AlW6Mo (R-3m, No. 166) was studied in r2SCAN+SOC, where its density of states within about 0.2 eV of the Fermi energy equals 0.495 states/eV per atom. Within GGA-PBEsol, Co8W2MoTa (P3m1, No. 156) is found to have a computed band gap Eg of 0.00 eV. Within HSE, PtSn2Se6 (P-3m1, No. 164) is found to have a computed band gap Eg of 0.48 eV. Pt4FePd3 (P4/mmm, No. 123) was studied in optB88-vdW, where its density of states within about 0.2 eV of the Fermi energy equals 1.389 states/eV per atom, its spin polarization near the Fermi level equals -1.55 % and its max. atomic spin moment ms equals 3.009 Bohr magnetons. Within rVV10, TiSn2S4Se2 (C2/m, No. 12) is found to have a heat of formation of -0.66 eV/atom. Within DFT-LDA, Rh8V (I4/mmm, No. 139) is found to have a computed band gap Eg of 0.00 eV. ZrBr2Cl (Amm2, No. 38) was studied in r2SCAN+D3(BJ), where its heat of formation equals -1.90 eV/atom. xenotime-type ScPO4 (+2.4% uniaxial strain along [100], other dimensions held) was studied in mBJ, where its conduction-band effective mass equals 6.51 m_e. Within rev-vdW-DF2, SeO2Cl2 (Fdd2, No. 43) is found to have a conduction-band effective mass of 0.69 m_e. ordered Cs0.5Rb1.5S (P-4m2, No. 115) was studied in GGA-PBEsol, where its Debye characteristic temperature from elastic data equals 147.8 K. ZrNiSi3 (Cmmm) was studied in GGA-PBEsol, where its V/N equals 14.8 Å³/atom. HfZr2SSe5 (P3m1) was studied in r2SCAN+D3(BJ), where its conduction-band effective mass equals 0.55 m_e. FeCo15Ni4 (P4/mmm) (at 2.5 GPa) was studied in GGA-PBEsol, where its V/N equals 10.3 Å³/atom. ordered Zr0.5Hf0.5SeTe (P2/m, No. 10) (+3% uniaxial strain along [100], other dimensions held) was studied in rVV10, where its total energy per atom referenced to zero strain equals 2.893 meV atom⁻¹ and its longitudinal stress in uniaxial tension (+) or compression (−) equals 0.991 GPa. Within sX-LDA, BiInCsH (P3m1, No. 156) (remark: doubtful: the gap is so narrow that the bands may be crossed or inverted) is found to have a computed smallest direct gap of 0.125 eV. Within PET-MAD-S 1.6 (machine-learned potential), ordered Mo0.5W0.5Pt2 (C2/m, No. 12) (+0.8% biaxial strain in the (100) plane) is found to have a total energy per atom referenced to zero strain of 2.927 meV atom⁻¹ and a ⟨σ∥⟩ (tension positive) of 3.868 GPa. Within PBEsol+DMFT, CoW8 (I4/mmm, No. 139) (on the lattice of V8Co) is found to have a computed band gap Eg of 0.00 eV. Within GGA-PBEsol, ordered Cd0.75Zn0.25S0.5Te0.5 (Pmm2, No. 25) is found to have a frequency of the lowest Γ-point optical mode (negative values denote imaginary frequencies) of 27.45 1/cm. Sc3CrHf3N8 (R-3m) was studied in r²SCAN, where its magnetic moment per atom equals 0.18 μ_B/atom. Within AM05, Al2W3Ti2Ta (C2, No. 5) (remark: doubtful: it includes the strain energy of another functional's geometry) is found to have a heat of formation of -0.12 eV/atom. Within PBEsol+DMFT, MoKCsBr6 (F-43m, No. 216) is found to have a highest long-lived on-site d-electron moment in the paramagnetic (PM) phase of 1.880 Bohr magnetons, a maximum instantaneous local moment of a d shell of 2.333 Bohr magnetons and a quasi-particle mass in units of the bare band mass of 3.278. Within r²SCAN, Mn3Na2Cl8 (R-3m, No. 166) (spins 120° order) is found to have a computed band gap Eg of 3.44 eV. Within r²SCAN, GaAlCr5Mo (Pmm2, No. 25) (+1.2% biaxial strain in the (001) plane) is found to have a d_max from Al to its first coordination shell of 2.637 Å and an ε⊥ (normal to the (001) plane) of -0.717 %. ZnCa (Cmcm, No. 63) was studied in DFT-LDA, where its V/N equals 24.0 Å³/atom.